amorphous MoO3 surface (4.1 OH nm⁻²) representing the native oxide on Mo relative to the amorphous SiO2 surface (4.1 OH nm⁻²), initial uptake of MoCl5 after the inhibitor 3-hexyne (100 Pa; a layer with a one-molecule gap in each cell wherever it stays), precursor at 10 Pa by transition-state theory on rev-vdW-DF2//r2SCAN+rVV10 (no better than guessing on published processes) (remark: this method missed its lab check on sticking probabilities; first steps on ideal surfaces, not a film's selectivity; one patch of a glass that a learned potential made; the limits are for a further step that takes 1 s or no time; the slab has a lower form; this approach missed its lab check on selectivity; uptake on SiO2 may be too low; uptake on oxidised Mo is rough) => lower-bound log₁₀ uptake-rate ratio, oxidised Mo/SiO2, at 250 °C -1.5, lower-bound log₁₀ uptake-rate ratio, oxidised Mo/SiO2, at 400 °C -1.1, lower-bound log₁₀ uptake-rate ratio, oxidised Mo/SiO2, at 550 °C -0.9, upper end of the estimated range of log10 of the oxidized Mo to SiO2 uptake rate ratio at 250 °C 1.9, upper end of the estimated range of log10 of the oxidized Mo to SiO2 uptake rate ratio at 400 °C 2.2, upper end of the estimated range of log10 of the oxidized Mo to SiO2 uptake rate ratio at 550 °C 2.0